Compound & Symmetry & System & Method & Remark & Result \\
\hline
non-crystalline Si₃N₄ with areal densities of 4.3 fluorine atoms/nm² and 4.3 NH groups/nm² & - & etch step (*N)2(*NH)SiF + H2O(g) → (*N)(*NH)SiF(OH) + *NH (H2O breaking the Si-N back bond (to *N)), attack on the 1.84 Å bond of the Si with pre-reaction bonds to F (1.59 Å) and N (1.69, 1.80, 1.84 Å), in a cell of 1.16 nm² & r²SCAN+rVV10 & not checked against measurements; its edge-sharing tetrahedra may be unusually reactive; one patch of a glass that a learned potential made; one site of one small amorphous model; the surface is metastable, as it has a lower form & energy change on forming the product from the separated reactants -2.05 eV \\
Re5 cluster on Mo(110) & - & lowest-lying isomer found, unreacted with the support & RPBE & the same calculation in r2SCAN+rVV10 missed its lab check & energy gain per atom on clustering of isolated adatoms (positive if clustering is favourable) 0.28 eV; energy cost of splitting off one atom as an isolated adatom 0.37 eV; E_form per atom (vs. bulk metal) 0.90 eV; binding energy per atom relative to free atoms (positive = bound) 6.14 eV; splitting energy into 3-atom + 2-atom adsorbed clusters 0.88 eV \\
ScAl7N8 & Cm & interstitial Mo, an ordered alloy, in the growth that favours it most, with chemical potentials relative to the elements of 0 eV for Mo & r²SCAN with HSE06 band edges & a lower state may be missing; an unsure finite-size correction; not checked against measurements & formation energy at the VBM for charge state -4 29.95 eV \\
gaseous BH3(OH2) & - & name: aquatrihydridoboron & binary-encounter-Bethe (BEB) theory on G0W0 levels//ωB97X-D3(BJ) & not checked against measurements & σ_ion (total, electron impact, 100 eV) 5.72 Å²; σ_ion (total, electron impact, 200 eV) 4.54 Å²; σ_ion (total, electron impact, 500 eV) 2.67 Å²; σ_ion (total, electron impact, 1000 eV) 1.62 Å² \\
the gas-phase protolysis RhCp(CO)2 + CH3CH2OH → Rh(CH3CH2O)(CO)2 + CpH & - & - & PBE0-D3(BJ)//ωB97X-D3(BJ) & the same calculation in ωB97M-V missed its lab check on activation energies; the saddle lies below the separated products & Δ‡H at 298 K (singlet PES, referenced to separated reactants) 92.5 kJ/mol \\
rutile O₂Ti & - & substitutional Co on the Ti site (Co_{Ti}), charge +1, spin 1, about C1 symmetry, nucleus: O with 1 Co at 1.81 Å and 2 Ti at 2.21 to 2.23 Å, with the most spin, mean of 2 alike & DD-PBE0 on HSE06 geometries & this charge is never the stable one & isotropic ¹⁷O HFCC -19.1 MHz; ¹⁷O dipolar hyperfine coupling T (A∥ = a_iso + 2T) -50.3 MHz; e²qQ/h for ¹⁷O -7.60 MHz; net unpaired spin inside the atomic Voronoi polyhedron 0.658 electrons \\
W2N & I41/amd & free-standing 0.75 nm thick (101) film, 12 atomic layers, both faces W-terminated and cut 0.94 Å above the next N/W layer & RPBE on rescaled r²SCAN geometries & not checked against measurements & E − E_bulk per atom at 0 K 0.568 eV atom⁻¹; excess energy normalized by the nominal surface area at 0 K 2.79 J/m² \\
initially bare ZrN(100), after adsorbing 4.8 O per nm² & - & removal of one surface atom as Zr(g), 0.84 nm² cell & rev-vdW-DF2//r²SCAN+rVV10 & not checked against measurements; a rebuilt layer, which a real surface needn't reach; an upper bound & ΔE_rem (minimum over sites found, any ligands supplied by the surface) 10.73 eV \\
2H-MoSe₂ & P6₃/mmc & substitutional Ca on the Mo site (Ca_{Mo}) & r²SCAN+rVV10 & this charge state isn't settled & Q_Bader(Ca), q = -3 1.27 e \\
CNTi₂ & I4₁/amd & vacancy-assisted Fe migration, ordered alloy, substitutional on the Ti site, paired with a Ti vacancy & RPBE on r²SCAN geometries & the same calculation in r2SCAN missed its lab check; diffusion in real samples may be far faster & diffusion activation energy at the equilibrium vacancy concentration, bulk Ti reference 8.43 eV \\
Ta adatom on bare InP(110) & - & - & rev-vdW-DF2 & the same calculation in r2SCAN+rVV10 missed its lab check on barriers; the adatom is metastable, as it's lower once it enters or rearranges the surface; it may sink or react before it hops; it lies within the top layers, so is no ordinary adatom & adatom migration barrier for hopping in the most favorable direction 2.020 eV \\
Si & Fd-3m & interstitial Al at the perfect 60° dislocation, Burgers vector 1/2⟨110⟩, line along ⟨110⟩, glide plane (111), core structure: glide set, with a 5/7 ring and its core atoms paired along the line, one defect per 15.4 Å of line & r²SCAN & - & shortest interatomic distance from Al in the bulk crystal (charge state +1) 2.48 Å; Löwdin charge of Al in the bulk, charge state +1 0.24 e \\
amorphous Ga2O3 & - & O atom (bonded to 3 Ga; 2.80 Å from the defect) at interstitial H (charge +1; as a hydroxyl; nearest metals Ga at 2.5 Å, Ga at 2.5 Å, Ga at 2.8 Å, Ga at 2.9 Å and Ga at 3.2 Å) & r²SCAN & not checked against measurements; a learned potential made the glass; includes a lasting rearrangement of the glass; without the cell's charged background, about 0.2 eV higher per unit of positive charge; with the core hole its sign may differ & O 1s BE shift (initial state only) vs. mean O BE of the defect-free film 0.10 eV; initial-state O 1s core-level binding energy shift relative to the same atom in the defect-free structure 0.17 eV \\
gaseous Co(CO)2(NO)(NMe3)⁺ & - & doublet, cation of: dicarbonyl(nitrosyl)(trimethylamine)cobalt & ωB97X-D3(BJ) & - & largest ∠C–Co–N 109 °; angle N-Co-N 134 ° \\
hydroxylated wurtzite ZnO(10-10), with 3.0 terminal OH, 3.0 bridging OH and 3.0 H2O per nm² & - & surface O atom (bonded to H and 3 Zn; donating an H bond to O; 1.6 Å below the adsorbate-free surface's top heavy atom) beside reacted EtSH (split into C2H5S (on Zn) and H2O (with OH from the slab, with no bond to the surface)), coverage 0.75 per nm² & r²SCAN ΔSCF on r²SCAN+rVV10 geometries & its lab check passed, but had no case like this; other products may be lower & O 1s core ionization energy (relative to the vacuum level of the surface with no adsorbate, calibrated using one experimental peak) 536.53 eV; oxygen 1s core-electron binding energy shift (ΔCEBE) from the same level in the substrate 1.58 eV; initial-state part of BE(O 1s) − BE(substrate O 1s) 0.83 eV; core-hole screening contribution to the O 1s BE shift relative to the substrate signal 0.75 eV \\
the gas-phase ligand exchange Ir(acac)(cod) + SiH(CH3)3 → IrH(cod) + Si(CH3)3(OC(CH3)(CHC(CH3)(O))) & - & acac: acetylacetonate, cod: 1,5-cyclooctadiene & PW6B95-D3(BJ) on a saddle from the learned potential OrbMol-v2 & not checked against measurements; DFT didn't confirm this saddle & E_el(TS) − E_el(separated reactants) for singlet step 1 of 2 -1.5 kJ/mol \\
bare TiN(100) surface & - & C atom (in C4H10AlO; bonded to 3 H and Al) of the adsorbed product of the step AlMe2(OiPr) → AlMe(OiPr)* + Me*, 0.86 nm⁻² coverage & r²SCAN on r²SCAN+rVV10 geometries & the program warned about the relaxation's electronic state; the product may have lower forms & C Bader charge (ground state) -0.71 e \\
reaction Ge(GeH₃)(OH)₂-GeH₃ + H2O (Ge-Ge cleavage, aqueous, Ge cluster model) & - & 6 additional explicit water molecules, pure water, direct pathway without an adduct & ωB97M-V/C-PCM//B3LYP-D4 & this method missed its lab check; ωB97M-V's barriers for Ge and SiGe are far above those from measured etch rates & Gibbs free energy of activation ΔG‡ at 25 °C for the greatest climb from the reactants or any previously reached minimum 132.1 kJ/mol; lg(k/s⁻¹) per bond from Eyring theory in pure H2O at 25 °C -10.4 \\
Ti5Si3 & P63/mcm & dissolved La, rich limits set by the pure elements or spontaneous vacancies, ignoring other compounds & RPBE on r²SCAN geometries & the same calculation in r2SCAN missed its lab check; this route is in doubt & equilibrium E_a for Ti-vacancy-assisted diffusion from the ground-state site, Ti-rich 4.96 eV; Si-rich equilibrium activation enthalpy of diffusion via V_Ti, with its most stable site as the zero of energy 3.76 eV \\
4H-CSi & - & interstitial O paired with substitutional Ti on the Si site (Oᵢ–Ti_{Si}), 4H polytype, charge -1, spin 1/2, on the quasi-cubic site of Si, about Cs symmetry, nucleus: Ti with 1 O at 1.95 Å and 4 C at 2.03 to 2.08 Å, part of the defect and with the most spin & r²SCAN on HSE06 geometries & transition-metal guests' couplings missed their lab check; this charge is never the stable one; sensitive to the k-mesh; rough, as it's sensitive to the k-mesh; the orbital term is left out, and may be large; in a test radical the isotropic part was over 25% off the all-electron value & axial component of the ⁴⁷Ti hyperfine tensor, (A∥ − a_iso)/2 -8.97 MHz \\
amorphous In-Zn oxide (In:Zn = 5:1) & - & O atom (neighbours In at 2.10 Å (which has 5 O), In at 2.17 Å (6 O), In at 2.24 Å (6 O), In at 2.26 Å (6 O)), defect-free, quenched sample 4, 1 eV broadening, energy scale calibrated to ZnO's measured peak & LAK with a full core hole on r²SCAN geometries & such values missed their lab check; a learned potential made the glass & oxygen K-edge photoabsorption onset (defined by σ reaching 0.25 Mb) 531.42 eV; O K-edge XAS centroid (528–548 eV) 538.20 eV; energy position of peak 1 of 4 in the O K-edge X-ray absorption near-edge structure 533.4 eV; E_peak (O K-edge XAS, 2nd of 4 peaks) 535.8 eV; energy position of peak 3 of 4 in the O K-edge absorption spectrum 538.7 eV; O K-edge XANES peak energy (peak 4 of 4) 541.5 eV \\
Ta–O bond scission in TaO(OH)₂-OTaO(OH)₂, a molecular model of Ta₂O₅, via acidic hydrolysis with H₃O⁺ in water & - & explicit solvation by 2 extra waters, 1 molar etchant, hydrolytic mechanism & ωB97M-V/SMD//B3LYP-D4 & this method missed its lab check; the change with temperature is unreliable; rough, as its top isn't a saddle; the metal has fewer neighbors than in many solids, so may react far more easily than its film; the metal may hold too few waters; ωB97M-V's barriers on metals are below measured ones; forms with a further bridge, which can be much lower, were left out & Gibbs free energy of activation ΔG‡ at 80 °C for the greatest climb from the reactants or any previously reached minimum 56.0 kJ/mol; log10 of the reaction rate per bond in 1/s from the Eyring equation at 80 °C with 1 M etchant 4.6; Gibbs free energy of activation ΔG‡ at 160 °C for the greatest climb from the reactants or any previously reached minimum 56.4 kJ/mol; log10 of the reaction rate per bond in 1/s from the Eyring equation at 160 °C with 1 M etchant 6.2 \\
MgZn7Se8 & F-43m & Ge on Se's site, an ordered alloy, on the 16e site with 4 Zn neighbours at a mean 2.47 Å & HSE06 & - & no-phonon line energy for hole trapping by the defect in charge state -1 1.39 eV; Franck–Condon shift for hole capture at charge -1 0.42 eV; mean phonon energy ħω for hole capture at q = -1 23 meV; lower bound on the HR factor for hole capture at charge -1 18.3; classical hole capture barrier from the configuration coordinate diagram (initial charge -1) 0.57 eV; vertical emission energy for radiative hole capture by the -1 state 0.97 eV \\
indium zinc oxide (amorphous, 1 In per 3 Zn) & - & O atom (bonded to 1 In and 3 Zn; to 4 Zn without the defect; 3.83 Å from the defect) at an O vacancy holding one H (charge -1; as H on metal; the missing O was bonded to 3 In and 1 Zn; nearest metals Zn at 1.8 Å, In at 1.9 Å, Zn at 2.0 Å, In at 2.8 Å and In at 3.7 Å) & r²SCAN & such values missed their lab check; a learned potential made the glass; it may ionize in a larger cell; metals trap two of the electrons, and in HSE06 such forms are almost never as stable as charge +1; includes a lasting rearrangement of the glass & ¹⁷O C_Q 1.90 MHz; η (EFG) 0.26 \\